Within r2SCAN + transition-state theory with a kT/h prefactor, an O vacancy near the interface of Hf0.5Zr0.5O2/SiO2 on the (001) surface of Si (4.6 Å into the amorphous Hf0.5Zr0.5O2 from interface 2, the first interface of SiO2 with Hf0.5Zr0.5O2, total charge +1, reaction: H in the O vacancy → the vacancy + H on a nearby anion) (remark: one path at one site in one model; an end point may not be fully relaxed; the end differs between HSE06 and r2SCAN; not checked against measurements) is found to have a log10 of the ZPE-corrected reverse rate constant in s⁻¹ at 125 °C of 11.0 and a log10 of the ZPE-corrected reverse rate constant in s⁻¹ at 400 °C of 12.0.

Within r2SCAN + transition-state theory with a kT/h prefactor, a Si dangling bond (backed by three Si, a model of the Pb1 centre) near the interface of Si4O5N2 on Si(001) (1.0 Å into the Si from interface 2, total charge 0, reaction: Si-H + H2O → Si-OH + H2) (remark: one path at one site in one model; the bonds that change differ from those named; the products have a lower arrangement; not checked against measurements) is found to have a log10 of the ZPE-corrected reverse rate constant in s⁻¹ at 125 °C of -5.1 and a log10 of the ZPE-corrected reverse rate constant in s⁻¹ at 400 °C of 2.5.

vacant O site near the boundary between non-crystalline HfO2 and non-crystalline In2O3 (2.0 Å into the amorphous HfO2 from interface 1, total charge 0, reaction: the O vacancy + H2 → 2 H on its cations) was studied in HSE06 + transition-state theory with a kT/h prefactor (remark: one path at one site in one model; the H2 is bound to the site; more than one step, with one saddle converged; not checked against measurements), where its log10 of the ZPE-corrected reverse rate constant in s⁻¹ at 125 °C equals -2.3 and its log10 of the ZPE-corrected reverse rate constant in s⁻¹ at 400 °C equals 4.1.

Within HISS + transition-state theory with a kT/h prefactor, an N dangling bond (backed by two Si) near the interface of Si3N4 on the polar faces of Al0.25Ga0.75N (1.8 Å into the amorphous Si3N4 from interface 2, the N face, (000-1), of Al0.25Ga0.75N against Si3N4, total charge 0, reaction: among the atoms of N• + H2, a step that breaks N-H and N-H and forms N-Si, N-H and Si-H) (remark: one path at one site in one model; a more direct path may be much lower; the dangling bond's spin starts on another atom; more than one step, with one saddle converged; the products have a lower arrangement; not checked against measurements) is found to have a log10 of the ZPE-corrected reverse rate constant in s⁻¹ at 125 °C of 10.1 and a log10 of the ZPE-corrected reverse rate constant in s⁻¹ at 400 °C of 11.5.

a Ga dangling bond with two As and one O back-bond near the Al2O3/cation-terminated In0.5Ga0.5As(001) interface (0.5 Å into the In0.5Ga0.5As from interface 1, the upper cation-terminated (001) face of In0.5Ga0.5As against Al2O3, total charge +1, reaction: Ga-H + H in a bond of the channel → bare Ga + H2) was studied in HISS + transition-state theory with a kT/h prefactor (remark: one path at one site in one model; the bonds that change differ from those named; the products have a lower arrangement; not checked against measurements), where its log10 of the ZPE-corrected reverse rate constant in s⁻¹ at 125 °C equals -1.2 and its log10 of the ZPE-corrected reverse rate constant in s⁻¹ at 400 °C equals 4.8.

vacant O site near the boundary between non-crystalline HfO2 and non-crystalline In3GaZn2O8 (0.5 Å into the amorphous In3GaZn2O8 from interface 1, total charge +1, reaction: H in the O vacancy → the vacancy + H on a nearby anion) was studied in HISS + transition-state theory with a kT/h prefactor (remark: one path at one site in one model; the products have a lower arrangement; not checked against measurements), where its log10 of the ZPE-corrected reverse rate constant in s⁻¹ at 125 °C equals -2.7 and its log10 of the ZPE-corrected reverse rate constant in s⁻¹ at 400 °C equals 3.9.

Within RPBE + transition-state theory with a kT/h prefactor, a Ga dangling bond (backed by three N) near the interface of SiO2 on the polar faces of GaN (0.7 Å into the GaN from interface 1, the Ga face, (0001), of GaN against SiO2, total charge 0, reaction: among the atoms of Ga• + HF, a step that breaks Ga-O, Ga-F, Ga-O and O-H and forms Ga-F and H-H) (remark: one path at one site in one model; a more direct path may be much lower; may include a change elsewhere in the stack; more than one step, with one saddle converged; not checked against measurements) is found to have a log10 of the ZPE-corrected reverse rate constant in s⁻¹ at 125 °C of 3.6 and a log10 of the ZPE-corrected reverse rate constant in s⁻¹ at 400 °C of 7.6.

Within r2SCAN + transition-state theory with a kT/h prefactor, an undercoordinated Si atom with three Si neighbours near the interface of a HfO2/SiO2 stack on Si(001) (0.4 Å into the Si from interface 1, the upper (001) face of Si against SiO2, total charge +1, reaction: Si-H → bare Si + H in a nearby bond) (remark: one path at one site in one model; the products have a lower arrangement; the same calculation in HSE06 missed its lab check) is found to have a log10 of the ZPE-corrected reverse rate constant in s⁻¹ at 125 °C of 6.7 and a log10 of the ZPE-corrected reverse rate constant in s⁻¹ at 400 °C of 9.4.

a regular Si-Si bond near the interface of SiO2 on Si0.75Ge0.25(001) strained to Si (1.6 Å into the Si0.75Ge0.25 from interface 1, total charge +1, reaction: Si-H-Si → Si-Si + H on a nearby anion) was studied in r2SCAN + transition-state theory with a kT/h prefactor (remark: one path at one site in one model; the products have a lower arrangement; not checked against measurements), where its log10 of the ZPE-corrected reverse rate constant in s⁻¹ at 125 °C equals 6.2 and its log10 of the ZPE-corrected reverse rate constant in s⁻¹ at 400 °C equals 9.1.

a Si dangling bond (backed by two C and one N) near the interface of nitrided SiO2 on 4H-SiC(11-20) (0.6 Å into the 4H-SiC from interface 2, total charge 0, reaction: Si• + H2O → Si-OH + H) was studied in RPBE + transition-state theory with a kT/h prefactor (remark: one path at one site in one model; the bonds that change differ from those named; an end point may not be fully relaxed; not checked against measurements), where its log10 of the ZPE-corrected reverse rate constant in s⁻¹ at 125 °C equals 6.2 and its log10 of the ZPE-corrected reverse rate constant in s⁻¹ at 400 °C equals 9.1.

Within HISS + transition-state theory with a kT/h prefactor, an O vacancy near the interface of amorphous ZrO2 on amorphous SiO2 (0.3 Å into the amorphous ZrO2 from interface 1, total charge 0, reaction: the O vacancy + H2 → 2 H on its cations) (remark: one path at one site in one model; the H2 is bound to the site; not checked against measurements) is found to have a log10 of the ZPE-corrected reverse rate constant in s⁻¹ at 125 °C of -5.1 and a log10 of the ZPE-corrected reverse rate constant in s⁻¹ at 400 °C of 2.5.

Within r2SCAN + transition-state theory with a kT/h prefactor, host-network oxygen near the interface of a-InGaZn4O7 covered by a-HfO2 (1.0 Å into the amorphous HfO2 from interface 1, total charge +1, reaction: O-H → H on another O, sought towards the channel's middle) (remark: one path at one site in one model; not checked against measurements) is found to have a log10 of the ZPE-corrected reverse rate constant in s⁻¹ at 125 °C of 10.0 and a log10 of the ZPE-corrected reverse rate constant in s⁻¹ at 400 °C of 11.4.